Calculated properties

O adsorbed on clean RuAl(110), coverage 12.0 nm⁻², surface unit cell of 1.00 nm² by r2SCAN+rVV10 (remark: a rebuilt layer, which a real surface needn't reach; from a provisional projection; r2SCAN+rVV10's magnetism here may be an artefact) => ⟨ICOHP⟩ of O–Al bonds for an added O atom bound to 3 Al with at least one of them over 0.6 Å higher than itself -5.38 eV, mean ICOBI bond order of O–Al bonds for an added O atom bound to 3 Al with at least one of them over 0.6 Å higher than itself 0.51